{"compound": "InBiTe2", "space_group": "R-3m, no. 166", "system": "(11-20) face, d_slab = 6.7 Å", "method": "LDA", "work function φ [eV]": 4.40}
{"compound": "MgTi5", "space_group": "P-6m2, no. 187", "system": "neutral Ti vacancy (site 3 of 3), supercell of 24 atoms", "method": "LDA", "DOS near E_F (about ±0.4 eV) [states/eV per atom]": 1.342}
{"compound": "Ni4Cu3", "space_group": "I4/mmm, no. 139", "system": "(100) face, d_slab = 6.2 Å", "method": "r2SCAN", "mean nearest-neighbor separation [Å]": 2.406, "slab thickness between the outermost nuclei [Å]": 4.915, "minimum interatomic distance [Å]": 2.367}
{"compound": "PbCd5S3Se3", "space_group": "Cm, no. 8", "system": "neutral Se interstitial, supercell of 36 atoms", "method": "HSE06", "largest displacement of a host atom [Å]": 1.515}
{"compound": "GaAl5As4Sb2", "space_group": "P3m1, no. 156", "system": "Pb on the Al site (site 2 of 5), site fraction 1/20", "method": "SCAN+rVV10", "remark": "doubtful: the moment doesn't fit the electron count, so bands are partly filled on this k-mesh", "cell spin magnetic moment [μB]": 0.560, "maximum spin magnetic moment on a single atom [μB]": 0.059}
{"compound": "PtPdGe4", "space_group": "R-3m, no. 166", "system": "Ag on the Pt site, site fraction 1/4", "method": "PBEsol", "DOS near E_F (about ±0.4 eV) [states/eV per atom]": 0.441}
{"compound": "CsCl-type CsAu", "space_group": "Pm-3m", "system": "Hg substituting for Au, 1 in 16", "method": "PBEsol", "remark": "doubtful", "substitution energy E_sub [eV]": 0.09}
{"compound": "Mg3Rh3In", "space_group": "R-3m", "system": "Ir substituting for Rh, 1 in 12", "method": "MACE-MPA-0 (machine-learned potential)", "substitution energy E_sub [eV]": 0.45}
{"compound": "NaLiH6Si4O12", "space_group": "Cc, no. 9", "method": "r2SCAN+D3(BJ)", "remark": "doubtful", "hole effective mass (harmonic mean over directions) [mₑ]": 9.223}
{"compound": "AlB2-type zirconium diboride", "method": "HSE06", "calculated bandgap [eV]": 0.00}
{"compound": "trigonal Na3InCl6", "space_group": "P-31c", "system": "S substituting for Cl, 1 in 24", "method": "PBEsol", "cell spin magnetic moment [μB]": 1, "maximum spin magnetic moment on a single atom [μB]": 0.659}
{"compound": "K6CuSi2O8", "space_group": "P-1", "system": "F substituting for O (site 4 of 4), 1 in 16", "method": "vdW-DF2", "cell spin magnetic moment [μB]": 1.001, "maximum spin magnetic moment on a single atom [μB]": 0.523}
{"compound": "RhPt2Sn4", "space_group": "R-3m", "method": "PBEsol", "bulk modulus B [GPa]": 128}
{"compound": "Zr3TiO8", "space_group": "P-43m, no. 215", "system": "Nb on the Ti site, site fraction 1/4", "method": "r2SCAN", "remark": "doubtful: the run may have ended in a false, metastable or unconverged electronic or spin state", "doped-site bond distance d_avg, averaged over the 4 nearest neighbours [Å]": 1.960}
{"compound": "Ba2SrAu6", "space_group": "P6/mmm, no. 191", "system": "(10-10) face, d_slab = 7.1 Å", "method": "r2SCAN", "work function φ [eV]": 3.07}
{"compound": "paramontroseite vanadium dioxide", "method": "LDA+U", "magnetic moment per atom [Bohr magnetons per atom]": 0.33}
{"compound": "Ca2Ir2Al3", "space_group": "C2/m, no. 12", "method": "HSE06", "DOS near E_F (about ±0.4 eV) [states/eV per atom]": 0.377}
{"compound": "SrO2", "system": "(100) film, about 10 Å thick, with Se for the outermost O", "method": "HISS", "ionization potential (IP) [eV]": 6.10}
{"compound": "fluorite-type PtIn2", "system": "(311) face, d_slab = 3.8 Å", "method": "LDA", "remark": "doubtful: it includes the strain energy of another functional's geometry", "surface energy γ [J/m2]": 1.33}
{"compound": "RbPS3", "space_group": "Immm, no. 71", "system": "(110) face, d_slab = 21.4 Å", "method": "r2SCAN", "surface energy γ [J/m2]": 0.09}
{"compound": "Ta10Nb2Ru3", "space_group": "Cm", "method": "r2SCAN+D3(BJ)", "remark": "doubtful: it includes the strain energy of another functional's geometry", "mixing energy relative to Nb4Ru and Ta4Ru in the R-3m structure [meV per atom]": -17.08}
{"compound": "Hf3Zr3Nb2N8", "space_group": "C2/m, no. 12", "system": "neutral C interstitial, supercell of 48 atoms", "method": "HSE06", "DOS near E_F (about ±0.4 eV) [states/eV per atom]": 0.249}
{"compound": "MgAl2Se4", "space_group": "P-42m, no. 111", "system": "neutral Se antisite on the Mg site, supercell of 28 atoms", "method": "PBEsol", "calculated largest energy gap near the Fermi level [eV]": 1.209, "calculated HOMO-LUMO gap [eV]": 1.209}
{"compound": "Sc6CN2", "space_group": "C2/m, no. 12", "system": "(100) face, d_slab = 20.6 Å", "method": "r2SCAN", "surface energy γ [J/m2]": 1.29}
{"compound": "Ru2Co3", "space_group": "Immm", "system": "(001) surface, 12.6 Å film", "method": "PBEsol+SOC", "remark": "doubtful", "work function φ [eV]": 4.58}
{"compound": "Ni2VP3", "space_group": "Pmc21, no. 26", "method": "r2SCAN", "DOS near E_F (about ±0.4 eV) [states/eV per atom]": 0.419}
{"compound": "Mn2Pd3", "space_group": "I4/mmm, no. 139", "system": "(001) face, d_slab = 15.5 Å", "method": "TM", "remark": "not the ground state", "DOS near E_F (about ±0.2 eV) [states/eV per atom]": 0.444, "spin polarisation of the electronic states near the Fermi level [%]": -30.97, "maximum spin magnetic moment on a single atom [μB]": 3.978}
{"compound": "Bi2TiO5", "space_group": "Cmc21, no. 36", "system": "P on the O site (1-fold site), site fraction 1/20", "method": "DD-PBE0", "calculated largest energy gap near the Fermi level [eV]": 1.915, "calculated HOMO-LUMO gap [eV]": 1.915, "cell spin magnetic moment [μB]": 1, "maximum spin magnetic moment on a single atom [μB]": 0.470}
{"compound": "SrCo2Ga2", "space_group": "I4/mmm, no. 139", "system": "(100) face, d_slab = 6.2 Å", "method": "HISS", "DOS near E_F (about ±0.2 eV) [states/eV per atom]": 0.274, "maximum spin magnetic moment on a single atom [μB]": 1.902}
{"compound": "Ni3Cu", "space_group": "P4/mmm, no. 123", "method": "PBEsol+DMFT", "largest local d moment surviving at long times in the paramagnet [μB]": 0.312, "max. instantaneous d moment [μB]": 1.026, "QP mass enhancement": 2.229}
{"compound": "Tl2PdHgCl6", "space_group": "C2/m, no. 12", "system": "Pb on the Tl site, site fraction 1/6", "method": "r2SCAN", "calculated largest energy gap near the Fermi level [eV]": 0.940, "calculated HOMO-LUMO gap [eV]": 0.138}
{"compound": "MgCdHgS3", "space_group": "Imm2, no. 44", "system": "(010) face, d_slab = 8.2 Å", "method": "HSE06", "E_vac − E_CBM [eV]": 4.01}